Computed values

Within r2SCAN+D3(BJ), a neutral V_Se center (site 1 of 5) in trigonal ordered Hf0.8Ti0.2Se2 (P-3m1, #164) (45-atom cell, from the pure elements) is found to have an energy of formation of 4.11 eV.

Within r2SCAN+D3(BJ), orthorhombic CsKAgSb (cesium potassium silver antimonide) (Ama2, #40) is found to have a mean atomic volume of 37.6 Å3/atom.

In the lab, undoped Cu2CdGeSe4 (α, stannite type, I-42m) shows a band gap of 1.29 eV. A S_Se center in stannite Cu2CdGeSe4 (1 in 16) was studied in hybrid DFT (HSE06), where its theoretical widest gap in the density of states around EF equals 0.895 eV and its theoretical occupied-unoccupied gap equals 0.895 eV.

cubic Re1 Se1 Te1 (F-43m, #216) was studied in hybrid DFT (HSE06), where its theoretical electronic band gap equals 0.62 eV.